Q: What does r²SCAN+rVV10 give for rhombohedral La8As3PSe4 (R-3m, #166)?
A: The resistivity times mean free path along worst axis is 23.0 ×10⁻¹⁶ Ω m².